| compound | system | theory | ⁶⁹Ga quadrupolar coupling constant C_Q [MHz] | site spin magnetisation (Voronoi-cell integration) [electrons] |
|---|---|---|---|---|
| GaN | Pt dopant on a Ga site (Pt_Ga), charge +2, spin 1/2, about Cs symmetry, nucleus: Ga with 4 N at 1.92 to 2.01 Å, 3.28 Å from the atom with the most spin, mean of 2 alike | PBEsol on HSE06 geometries | 22.5 | 0.007 |